{"compound": "monoclinic iron titanium sulfide (FeTi2S4)", "space_group": "C2/m", "method": "DFT-PBEsol", "N(E) within ~0.2 eV of EF [states/eV per atom]": 0.549}
{"compound": "tetragonal Cr2PbSiO6", "space_group": "P4mm", "system": "fixed PbCr2GeO6 cell", "method": "DFT (r2SCAN)", "N(E) within ~0.2 eV of EF [states/eV per atom]": 0.335, "near-EF spin polarization [%]": 100, "largest local spin magnetic moment μ_spin [Bohr magnetons]": 2.390}
{"compound": "monoclinic tantalum vanadium sulfide (TaVS5)", "space_group": "Pm", "method": "SCAN", "N(E) within ~0.2 eV of EF [states/eV per atom]": 0.402}
{"compound": "orthorhombic intermetallic FePtPdNi", "space_group": "Pmmm", "system": "at p = 16 GPa", "method": "DFT-PBEsol", "N(E) within ~0.2 eV of EF [states/eV per atom]": 0.844, "average vF [10⁵ m/s]": 3.091, "near-EF spin polarization [%]": -56.29, "largest local spin magnetic moment μ_spin [Bohr magnetons]": 3.039}
{"compound": "trigonal intermetallic W2Mo", "space_group": "P-3m1", "system": "+0.75% isotropic strain within the (0001) plane", "method": "DFT-PBE", "N(E) within ~0.2 eV of EF [states/eV per atom]": 0.500, "average vF [10⁵ m/s]": 7.759}
{"compound": "rhombohedral NbZrCN", "space_group": "R3m", "method": "DFT-PBEsol", "N(E) within ~0.2 eV of EF [states/eV per atom]": 0.337, "average vF [10⁵ m/s]": 6.563}
{"compound": "B2 GaNi", "method": "DFT-PBEsol", "N(E) within ~0.2 eV of EF [states/eV per atom]": 0.458, "average vF [10⁵ m/s]": 6.661}
{"compound": "monoclinic intermetallic Ni3Cu3Sn2", "space_group": "Pm", "system": "under uniaxial strain of +1.5% in the [001] direction", "method": "DFT-PBEsol", "N(E) within ~0.2 eV of EF [states/eV per atom]": 0.511, "strain energy per atom [meV atom⁻¹]": 1.266, "stress along the uniaxial loading direction (positive for tension) [GPa]": 2.014}
{"compound": "half-Heusler PdMnSb", "expt.": "ordered moment 3.95 μB (half-Heusler, for Mn, spin moment only, XMCD sum rules)", "method": "DFT-PBE", "N(E) within ~0.2 eV of EF [states/eV per atom]": 0.307, "average vF [10⁵ m/s]": 7.499, "near-EF spin polarization [%]": 48.24, "largest local spin magnetic moment μ_spin [Bohr magnetons]": 3.933}
{"compound": "cubic intermetallic IrCuAl", "space_group": "F-43m", "method": "RPBE", "N(E) within ~0.2 eV of EF [states/eV per atom]": 0.475, "average vF [10⁵ m/s]": 4.762}
{"compound": "rhombohedral molybdenum iron germanide (MoFe3Ge4)", "space_group": "R3", "method": "DFT-PBEsol", "N(E) within ~0.2 eV of EF [states/eV per atom]": 0.974, "near-EF spin polarization [%]": -28.41, "largest local spin magnetic moment μ_spin [Bohr magnetons]": 1.321}
{"compound": "orthorhombic magnesium cadmium tin selenide (MgCdSn2Se4)", "space_group": "Cmmm", "method": "DFT-PBEsol", "N(E) within ~0.2 eV of EF [states/eV per atom]": 0.155}